DFT results

formula, space group, system, method, remark, result
Zr2TaNbS4Se4, -, "sheet, +0.75% biaxial strain in its plane", PBEsol, doubtful, electron work function 5.26 eV
ScAlO₃, "Cm, no. 8", under uniaxial strain of -2.4% in the [100] direction, PBEsol, -, E_strain 2.395 meV per atom; uniaxial stress (tension positive) -2.911 GPa
MnCoSb₂As₂, "Pm, no. 6", at 12 GPa, LDA, -, density of states within about 0.2 eV of the Fermi energy 0.618 states/eV per atom; spin polarisation near the Fermi level -44.89 %; largest on-site spin moment 0.611 μ_B
DyPtBi, "F-43m, no. 216", under biaxial strain of -1.5% in the (001) plane, r²SCAN, "doubtful: the cells may be in different spin or electronic states, so their differences needn't come from the stated change", magnetic moment 1.61 μB/atom
Sn2GeSi3N8, Pm, -, LDA, -, effective mass of electrons 0.34 m₀
ZnSc₂TiO₆, "R3, no. 146", -, PBE, -, direction-averaged hole mass mh (harmonic mean) 1.629 m₀
CdNiTiTe4, -, sheet, WC, -, density of states within about 0.2 eV of the Fermi energy 0.790 states/eV per atom; spin polarisation near the Fermi level -5.02 %; largest on-site spin moment 0.149 μ_B
MoRu₃, "P3m1, no. 156", -, PET-OMAD-S (machine-learned potential), -, average volume per atom 13.8 Å^3/atom